DFT (PBEsol) gives Cd3Zn2STe4 (space group Cm) (-2.4% biaxial strain in the (010) plane) an elastic strain energy of 8.752 meV/atom and an average in-plane normal stress (+ tensile, − compressive) of -1.982 GPa.